Calculated properties

A C atom (bonded to 2 O, and to O of the surface) of intact adsorbed CO2 on pristine surface of amorphous InGaZnO4 (adsorbed at an areal density of 0.86/nm²) was studied in PBEsol ΔSCF on r2SCAN+rVV10 geometries (remark: not checked against measurements; one small patch, and a learned potential made the glass; a bond of the surface opens; less sure, as electrons probably drifted into a level that the hole pulls down), where its core-level C 1s binding-energy shift (relative to C bonded to 2 O in gaseous CO2) equals -2.04 eV.

Within r2SCAN-D4/SMD//B3LYP-D4, aqueous Si–Si hydrolysis of the silicon model cluster SiH2F–SiH3 (associative route in pure H₂O, 3 explicit waters in addition to the reactants) (remark: this method missed its lab check; the vibrations don't confirm a saddle) is found to have a Gibbs energy barrier at 25 °C (largest rise from the reactants or any minimum reached first) of 84.0 kJ/mol and a log10 of the Eyring rate per bond in s⁻¹ (25 °C, in pure water) of -1.9.

Within ωB97X-D3(BJ), gaseous TiF3 (name: titanium trifluoride) is found to have a Hirshfeld charge on the Ti atom of 0.78 e, a Hirshfeld charge on each F atom of -0.26 e, a Hirshfeld spin population on the Ti atom of 0.99 and a Hirshfeld spin population on each F atom of 0.00.

AsH3 adsorbed on hydroxylated anatase TiO2(001), with 4.7 terminal OH per nm² (coverage 0.78 per nm², intact) was studied in r2SCAN+rVV10 (remark: the real surface's reconstruction is left out), where its net Bader charge on the adsorbate equals 0.06 e and its vacuum level shift on adsorption equals -0.18 eV.

The open step along [11-2] on the (111) surface of cobalt disilicide (CaF₂ structure, non-reconstructed, from vicinal (132) with monolayer steps separated by 7.5 Å terraces, complete Si–Co–Si sandwich on top, step-edge termination with the third lowest PBEsol energy midway between the Si-rich and Co-rich limits, fewest neighbors on Co (4), 1 fewer Si per edge repeat than bulk and terraces account for) was studied in LDA on rescaled PBEsol geometries (remark: the same calculation in r2SCAN+rVV10 missed its lab check), where its step formation energy per period (chemical potentials midway between the pure elements' limits) equals 2340 meV, its step formation energy per length (chemical potentials midway between the pure elements' limits) equals 361.4 meV/Å, its step formation energy per period (Co-rich, at pure Co's chemical potential) equals 1878 meV and its step formation energy per period (Si-rich, at pure Si's chemical potential) equals 2802 meV.

The As_Si–C_i pair in c-elemental silicon (total magnetic moment 1 μB for q = 0 and 0 μB for q = -1) was studied in DD-r2SCAN (remark: it has rearranged away from the named sites; such values missed their lab check), where its emission width at 0 K (electron capture at charge 0) equals 0.13 eV and its emission width at 0 K (hole capture at charge -1) equals 0.13 eV.

The reaction [C4H12NSi]* + Ru(tmm)(CO)3 → [C4H12NSi]Ru(tmm)(CO)2* + CO (Ru(tmm)(CO)3 = tricarbonyl(trimethylenemethane)ruthenium) at a full inhibitor layer of bis(dimethylamino)dimethylsilane (bound by SiMe2(NMe2)2 + H* → SiC4H12N* + C2H7N; 3.1 per nm²) on amorphous Ta2O5 film surface with an areal OH density of 4.7/nm² (1.27 nm² of surface per supercell) was studied in r2SCAN+rVV10 (remark: an unconfirmed saddle; one patch of a glass that a learned potential made; the slab has a lower form), where its Bader charge of the reacting N atom at the transition state equals -1.45 e, its Bader charge of the reacting Ru atom at the transition state equals 0.86 e and its Bader charge of the reacting C atom at the transition state equals 1.12 e.

Within transition-state theory on ωB97M-V//r2SCAN+rVV10, MoO2Br2 adsorbed on a full inhibitor layer of acetic acid (bound by AcOH + OH* → C2H3O2* + H2O; 3.4 per nm²), less one molecule per cell, on amorphous SiO2 film surface with an areal OH density of 4.1/nm² (1.45 nm² of surface per supercell) (remark: not checked against measurements; one patch of a glass that a learned potential made; the slab has a lower form; with estimated vibrations) is found to have a Arrhenius activation energy of molecular desorption (400 °C) of 0.89 eV, a log10 of the rate constant of molecular desorption in s⁻¹ (250 °C) of 9.2, a log10 of the rate constant of molecular desorption in s⁻¹ (400 °C) of 11.1 and a log10 of the rate constant of molecular desorption in s⁻¹ (550 °C) of 12.3.

The P_i defect in ordered Hf0.5Zr0.5O2 (space group Pc, no. 7) (ordered alloy, at the energy minimum of the migration path) was studied in PBEsol (remark: a rival form or path lies close; not checked against measurements), where its relaxation volume (charge -1, Fermi level at the valence band top) equals 16.5 Å³ and its relaxation volume (charge -1, Fermi level at the conduction band bottom) equals 14.3 Å³.

Ti(NMe2)4 adsorbed on bare Ir(111) (molecularly adsorbed at 0.98 per nm²) was studied in rev-vdW-DF2 (remark: the same calculation in r2SCAN+rVV10 missed its lab check), where its adsorption energy (negative if bound) equals -2.96 eV.

An O atom (bonded to 1 In, 1 Ga and 2 Zn; 3.30 Å from the defect) at interstitial H (charge +1; as a hydroxyl; nearest metals In at 2.6 Å, Zn at 2.6 Å, In at 2.6 Å, In at 2.6 Å and In at 2.7 Å) in a-In–Ga–Zn–O with cation ratio In:Ga:Zn = 5:1:3 was studied in LAK on r2SCAN geometries (remark: such values missed their lab check; a learned potential made the glass; the sign means little, as η is near 1), where its quadrupole coupling C_Q of ¹⁷O equals -2.01 MHz.

Within PBEsol ΔSCF on r2SCAN+rVV10 geometries, a surface Ga atom (bonded to 3 N, and to O of the adsorbate; 0.1 Å below the adsorbate-free surface's top heavy atom) beside reacted acetic acid (split into C2H3O2 (on Ga) and H (on N)) on bare GaN (10-10) substrate (adsorbed at an areal density of 1.01/nm²) (remark: its lab check passed, but had no case like this; its calibration, in a metal, may not carry over; other products may be lower) is found to have a core-level Ga 2p3/2 binding energy (from the vacuum level of the adsorbate-free surface, calibrated to one measured line) of 1122.29 eV.